Calculated properties

DD-r2SCANH predicts that CsBaIrH6 (F-43m, no. 216) has a calculated band gap of 5.45 eV.
GFN1-xTB (tight binding) gives Si3Ge7 (R3m, no. 160) (ε_biax = +2% in the (0001) plane, all other strains zero) (remark: doubtful: the gap is so narrow that the bands may be crossed or inverted) a calculated band gap of 0.05 eV.
LDA predicts that ZnAg2SiTe4 (I-42m, no. 121) has a calculated band gap of 0.00 eV.
M05-2X predicts that Tl2HSeBr (P21/m) (+2.4% biaxial strain in the (001) plane) has a calculated band gap of 4.41 eV.
HSE06 gives SiSn (Imm2) a calculated band gap of 0.41 eV.
HSE06 gives Ga4AlSb3As2 (Imm2) a calculated band gap of 0.82 eV.
HSE06 gives Na2Se (P-3m1, no. 164) a calculated band gap of 2.06 eV.
HSE06 predicts that La2Pd3 (Immm, no. 71) has a calculated band gap of 0.00 eV.
HSE06 predicts that B1 SrS (-0.8% uniaxial strain parallel to [111]) has a calculated band gap of 3.44 eV. Experiment gives unstrained SrS (rock salt, Fm-3m) a band gap of 4.3 eV (indirect).
AM05 predicts that CaPtGeSi2 (I4mm, no. 107) (in the CaNiGeSi2 lattice) has a calculated band gap of 0.00 eV.
HSE06 predicts that CdSnAsSb (R3m, no. 160) ([0001] axis strained by +4.5%, remaining dimensions unchanged) has a calculated band gap of 0.00 eV.
BEEF-vdW predicts that Zn2STe (P3m1) (+1.2% biaxial strain in the (11-20) plane) has a calculated band gap of 0.16 eV. Experimentally, unstrained ZnS0.5Te0.5 (alloy) has a band gap of 2.36 eV.